DFT results

Q: What does LDA give for the (11-20) facet of Y2CS in P6_3/mmc (d_slab = 9.2 Å) (remark: doubtful: it includes the strain energy of another functional's geometry)?
A: The surface energy is 1.77 J/m2.

Q: What does r2SCAN give for the (001) surface of Sr2ZnO3 in C2/c (17.7 Å film)?
A: The surface energy is 1.10 J/m2.

Task: estimate the r2SCAN result for the (110) surface of ZrPtZn2 in F-43m (8.9 Å film).
Answer: surface energy 1.51 J/m2

Task: estimate the PBEsol result for the (11-20) facet of RbMoTeO6 in P312 (d_slab = 5.3 Å).
Answer: surface energy 0.32 J/m2

Task: estimate the HSE06 result for the (010) surface of Ba2Au2Sn in Immm (9.6 Å film) (remark: doubtful: it includes the strain energy of another functional's geometry).
Answer: surface energy 0.45 J/m2

Task: estimate the r2SCAN result for the (101) facet of Nb4NiAs in P4/mcc (d_slab = 3.9 Å).
Answer: surface energy 1.95 J/m2

Task: estimate the PBEsol result for the (110) facet of Cr3Pd7 in C2/m (d_slab = 14.9 Å) (remark: not the ground state).
Answer: surface energy 2.06 J/m2

Q: What does LDA give for the (110) facet of titanium(II) selenide (TiSe) in Pnma (d_slab = 9.0 Å) (remark: doubtful: it includes the strain energy of another functional's geometry)?
A: The surface energy is 1.65 J/m2.

Q: What does LDA give for the (010) surface of HfNiGe in Pnma (9.6 Å film) (remark: doubtful: it includes the strain energy of another functional's geometry)?
A: The surface energy is 2.55 J/m2.

Q: What does SevenNet-l3i5 (machine-learned potential) give for the (110) facet of Rh8Cu in I4/mmm (d_slab = 11.3 Å)?
A: The surface energy is 1.94 J/m2.

Q: What does r2SCAN+D3(BJ)-ATM give for the (11-20) facet of CsNaCd2Sb2 in P-3m1 (d_slab = 9.7 Å)?
A: The surface energy is 0.38 J/m2.

Task: estimate the r2SCAN result for the (110) facet of Y5PtAu4 in P4/mmm (d_slab = 10.0 Å).
Answer: surface energy 1.07 J/m2

Task: estimate the PBEsol result for the (11-20) surface of LiBaP in P63/mmc (4.5 Å film).
Answer: surface energy 0.58 J/m2

Task: estimate the r2SCAN result for the (100) facet of CaScSb in I4/mmm (d_slab = 6.7 Å).
Answer: surface energy 0.93 J/m2

Task: estimate the HISS result for the (100) facet of Cd3SnSe4 in I-42m (d_slab = 12.5 Å) (remark: doubtful: it includes the strain energy of another functional's geometry).
Answer: surface energy 0.52 J/m2

Q: What does r2SCAN give for the (10-11) surface of Co2AgSn4 in R-3m (3.6 Å film)?
A: The surface energy is 0.89 J/m2.

Task: estimate the PBEsol result for the (100) facet of In4GaP4As in Imm2 (d_slab = 8.2 Å).
Answer: surface energy 0.66 J/m2

Task: estimate the BEEF-vdW result for the (0001) surface of Cu2Sn3 in P63/mmc (18.8 Å film).
Answer: surface energy 0.55 J/m2

Task: estimate the r2SCAN result for the (100) facet of Mo2CoB2 in Immm (d_slab = 11.0 Å).
Answer: surface energy 4.12 J/m2

Task: estimate the PBEsol result for the (10-11) facet of Rh2ZnSn4 in R-3m (d_slab = 3.7 Å).
Answer: surface energy 0.91 J/m2

Q: What does mBEEF give for the (010) facet of Sc2Ni2Zn in Immm (d_slab = 10.2 Å) (remark: doubtful: it includes the strain energy of another functional's geometry)?
A: The surface energy is 1.71 J/m2.

Task: estimate the r2SCAN+rVV10 result for the (110) facet of MgHfNiZn in F-43m (d_slab = 4.4 Å).
Answer: surface energy 1.65 J/m2

Q: What does r2SCAN give for the (010) facet of Ti3Ir2CuGaAl2 in Amm2 (d_slab = 18.6 Å)?
A: The surface energy is 2.53 J/m2.

Q: What does PBEsol give for the (11-20) facet of SrMgZn2 in R-3m (d_slab = 9.2 Å)?
A: The surface energy is 0.74 J/m2.